Simulation summary

Formula, System, Functional, d_min(In-In) in the cluster [Å], Shortest adsorbate–Ir(surface) distance [Å], sum of the Bader charges of the cluster atoms [e], Hirshfeld net spin population N↑ − N↓ of the cluster [Bohr magnetons], Energy to detach the cluster from the support with its shape held frozen (positive if bound) [eV]
a 5-atom In cluster on Ir(111), lowest heaped or upright form, r²SCAN+rVV10, 3.16, 2.66, 1.85, 0.0, 10.91